1. orthorhombic Pb6CdTeO10 in No. 20: DFT (r2SCAN) volume 17.0 Å³ per atom
2. trigonal Cs3SrMn2Cl9 in No. 164: r2SCAN+U+rVV10 shifted to the HSE06 gap onset of direct absorption at 1 per μm 5.86 eV, calculated onset above band gap 0.04 eV, onset of direct absorption at 10 per μm 6.17 eV, direct absorption at 589 nm 0.00 per μm, efficiency of an ideal solar cell 0.5 μm thick by direct absorption 0.0 %
3. orthorhombic TmRuSi in No. 62: DFT (r2SCAN) elastic constant (C11) 243 GPa, elastic constant (C12) 97.1 GPa, elastic constant (C13) 96.6 GPa, elastic constant (C22) 225 GPa, elastic constant (C23) 139 GPa, elastic constant (C33) 202 GPa
4. trigonal ordered Rb1.5K0.5TcO4 in No. 164: DFT (r2SCAN) electron mass (in the ab plane) 3.6 m_e, electron mass (along c) 7.5 m_e
5. rhombohedral Sc2InS in No. 166: DFT (r2SCAN) quadrupole coupling size (In) 486 MHz, highest NQR line (In) 81.0 MHz, field gradient Vzz (S) 0.33 ×10²¹ V/m², field gradient's asymmetry (S) 0.00, quadrupole coupling size (S) 0.559 MHz, highest NQR line (S) 0.279 MHz
6. triclinic C9H12CuN2O7 in No. 2: r2SCAN+rVV10 other spins edge below the valence band top 0.04 eV, other spins edge above the conduction band bottom 0.57 eV
7. Sc3Cu2Au in P-3m1: DFT (r2SCAN) formation energy -0.47 eV per atom
8. C18H14CuN8O8S2 in P-1: r2SCAN+rVV10 mean spins with what they induce (Cu) 1 μB
9. orthorhombic CuSc7S5 in No. 63: DFT (r2SCAN) mean Bader basin volume (Cu) 32.0 Å³, mean Bader basin volume (Sc) 12.2 Å³, mean Bader basin volume (S) 24.5 Å³
10. trigonal La2YSe3 in No. 164: r2SCAN+rVV10 mean Bader charge (La) 1.49 e, mean Bader charge (Y) 1.75 e, mean Bader charge (Se) -1.58 e
11. TlRuO4Cl in C2/m: r2SCAN+rVV10 shifted to the HSE06 gap refractive index at long wavelengths 2.64, electronic permittivity 6.95, refractive index at 589 nm 3.40, birefringence at long wavelengths 1.275, birefringence at 589 nm 2.839, onset of direct absorption at 1 per μm 1.55 eV
12. C8H6Br2O4 in P21/c: r2SCAN+rVV10 mean Bader charge (C) 0.52 e, mean Bader charge (H) 0.07 e, mean Bader charge (O) -1.15 e, mean Bader charge (Br) 0.00 e
13. monoclinic Sc3Pt4Al7 in No. 12: DFT (r2SCAN) permittivity at 633 nm (ε1) -7.3, permittivity at 633 nm (ε2) 20
14. Sn7Cl2F12 in P-6: DFT (r2SCAN) formation energy -2.17 eV per atom
15. orthorhombic Sc3Zr in No. 44: DFT (r2SCAN) resistivity times mean free path along worst axis 25.9 ×10⁻¹⁶ Ω m², spin polarisation of current 14 %
16. trigonal Y3P2Te in No. 164: DFT (r2SCAN) states at the Fermi level per eV per atom of its element (Y 4d) 0.37, states at the Fermi level per eV per atom of its element (P 3p) 0.042, states at the Fermi level per eV per atom of its element (Te 5s) 0.003, states at the Fermi level per eV per atom of its element (Te 5p) 0.052